Within TASK on r2SCAN+rVV10 geometries, the Rh(111)/Pca2_1-Hf0.5Zr0.5O2(111)/Rh(111) junction in short circuit (6 cation planes thick, ordered alloy, fcc Rh strained to fit the film, abrupt single-domain model, polarization counted from cubic fluorite, with 1/2 O removed and 1/2 N added for each outermost cation at its top interface, at the top electrode) (remark: the same calculation in r2SCAN+rVV10 missed its lab check; includes any change in the interface's bonding) is found to have a Φn(P away from electrode) − Φn(P toward electrode) of 0.16 eV.
Within r2SCAN+rVV10, a shorted FeCAP made of (001)-oriented Pca21 HfO2 and (0001)-oriented, boron-terminated TiB2 electrodes (8 cation layers, mismatch taken up by straining the AlB2-type TiB2, abrupt interfaces, no domain walls, P = 0 taken at cubic fluorite) (remark: this method missed its lab check; includes any change in the interface's bonding) is found to have a Φn(P away from electrode) − Φn(P toward electrode) of -0.85 eV and a λ_eff of the electrode/film interface of -0.057 Å.
Within LDA on r2SCAN+rVV10 geometries, FE HfO2(001) (Pca2_1) between Si-terminated MoSi2(001) plates with no voltage across them (8 cation planes thick, tetragonal MoSi2 strained to fit the film, abrupt single-domain model, polarization counted from cubic fluorite) (remark: the same calculation in r2SCAN+rVV10 missed its lab check; includes any change in the interface's bonding) is found to have a Φn(P away from electrode) − Φn(P toward electrode) of -0.89 eV.
the Ru/o-Hf0.5Zr0.5O2/Ru stack in short circuit ((111)-oriented Pca2_1 film, (0001)-oriented metal) (6 cation planes thick, ordered alloy, hcp Ru strained to fit the film, single domain, polarization counted from cubic fluorite, with Ga in place of all the outermost cations and 1/2 O removed for each outermost cation at its top interface, at the bottom electrode) was studied in r2SCAN+rVV10 (remark: this method missed its lab check; an interface reacted; includes any change in the interface's bonding), where its Φn(P away from electrode) − Φn(P toward electrode) equals -0.17 eV and its λ_eff of the electrode/film interface equals -0.022 Å.
(0001)-oriented wurtzite AlN between shorted (111)-oriented platinum electrodes (8 cation planes thick, fcc Pt strained to fit the film, abrupt single-domain model, with 1/3 N added for each outermost cation at its top interface, at the bottom electrode) was studied in RPBE on r2SCAN+rVV10 geometries (remark: the same calculation in r2SCAN+rVV10 missed its lab check; an electrode reconstructed; includes any change in the interface's bonding), where its Φn(P away from electrode) − Φn(P toward electrode) equals -0.03 eV.
a shorted capacitor of wurtzite ZnO (0001) between W-ended WN(0001) electrodes (8 cation planes thick, NiAs-type WN strained to fit the film, single domain) was studied in LDA on r2SCAN+rVV10 geometries (remark: the same calculation in r2SCAN+rVV10 missed its lab check; an interface reacted; carriers spilled into the film in r2SCAN+rVV10, so barriers and fields reflect a pinned band edge, not the interface; includes any change in the interface's bonding), where its Φn(P away from electrode) − Φn(P toward electrode) equals 1.35 eV.
Within LDA on r2SCAN+rVV10 geometries, a short-circuited RhAl(001)/Zn0.67Mg0.33O(0001)/RhAl(001) capacitor with a wurtzite film and Rh-terminated electrodes (single-domain ordered alloy film of 8 cation planes, less abundant cation in zigzag chains, atomically sharp contacts to CsCl-type RhAl strained to the film) (remark: the same calculation in r2SCAN+rVV10 missed its lab check; the electrode is strained by up to 5.8%; a band edge may be pinned at the Fermi level; includes any change in the interface's bonding) is found to have a Φn(P away from electrode) − Φn(P toward electrode) of -0.28 eV.
Within r2SCAN+rVV10, (0001)-oriented wurtzite Al0.67Sc0.33N between shorted (110)-oriented molybdenum electrodes (8 cation planes thick, ordered alloy with zigzag chains of the rarer cation, bcc Mo strained to fit the film, single domain, with Si in place of all the outermost cations at its top interface, at the bottom electrode) (remark: this method missed its lab check; an interface reacted; includes any change in the interface's bonding) is found to have a Φn(P away from electrode) − Φn(P toward electrode) of -0.32 eV and a λ_eff of the electrode/film interface of -0.013 Å.